monoclinic (P21/c) Hf0.5Zr0.5O2 with V on 6.25% of the cation sites and N on 3.12% of the anion sites, stress-free, one quasi-random Hf15Zr15V2O62N2 cell | r²SCAN+rVV10 (remark: not checked against measurements) | isotropic aggregate bulk modulus, (K_V + K_R)/2 179 GPa | G_H 93 GPa
cubic O3Sc2, Vac_{O}–Vac_{Sc} pair, most stable configuration of each charge state | HSE06 (remark: the supercell may bias an open shell's anisotropy; not checked against measurements) | min. slope of formation energy vs. (001) biaxial tensile strain across orientational variants of the defect, q = -2, E_F = VBM -105 meV/% | max. slope of formation energy vs. (001) biaxial tensile strain across orientational variants of the defect, q = -2, E_F = VBM -67 meV/% | minimum ∂E_form/∂ε over orientations, uniaxial tension along [110] with lateral relaxation, charge state -2, Fermi level at E_v -63 meV/% | strain coefficient of the formation energy (tension positive) for uniaxial loading along [110] with free lateral relaxation, most positive over orientations, charge -2, Fermi level at E_V 2 meV/%
the aqueous half-reaction [PtCl(OH)3(H2O)2] + 2 H⁺ + 2 e⁻ ⇌ [PtCl(OH)(H2O)2] + 2 H2O | ωB97M-V/SMD//B3LYP-D4 with no outer waters (remark: this method missed its lab check; the method's mean absolute error on like measurements is 0.49 V) | standard redox potential (vs. SHE) 1.15 V
single Mo atom adsorbed on a pseudomorphic Rh bilayer on Ru(0001) | PBEsol (remark: the same calculation in r2SCAN+rVV10 missed its lab check on metal adatoms; the added element's arrangement is assumed) | ΔE_ads from the free atom (negative = exothermic) -6.161 eV
InGaZnO4 (amorphous), O atom (bonded to 1 In and 3 Zn; 3.17 Å from the defect) at interstitial H (charge -1; as H on metal; nearest metals Zn at 1.7 Å, Zn at 1.7 Å, Ga at 2.8 Å, Zn at 3.4 Å and Ga at 3.5 Å) | LAK on r²SCAN geometries (remark: such values missed their lab check; a learned potential made the glass; usually not the lowest form at this charge; includes a lasting rearrangement of the glass) | ¹⁷O QCC (C_Q) 1.50 MHz
freestanding (0001)-oriented film of wurtzite AlN (P63mc, 3 cation layers thick), 2×2 in-plane cell, positive termination decorated with F⁻ and negative termination with H⁺, 3 of each per 33 Å² | one-shot HSE06 on r²SCAN+rVV10 orbitals and geometries (remark: not checked against measurements; sensitive to the arrangement of H; the k-mesh can miss a band edge) | IE (positive polar face) 9.56 eV | ionization potential of the negatively polarized surface 4.90 eV | electron affinity of the positive polar surface 5.47 eV | electron affinity of the negative polar surface 0.81 eV | computed E_g (counting any surface states) 4.09 eV
amorphous In-Ga-Zn-O (In:Ga:Zn = 2:1:1), O atom (bonded to 4 In at 2.13 to 2.29 Å), pristine, quenched model 3 | LAK on r²SCAN geometries (remark: such values missed their lab check; a learned potential made the glass) | ¹⁷O QCC (C_Q) -1.93 MHz
β-Si3N4 (P63/m), Rh on Si's site | r²SCAN with HSE06 band edges (remark: a charge may not be stable; the carriers may be the host's own; a further charge may be stable) | lower end of the stable charge-state range -5 e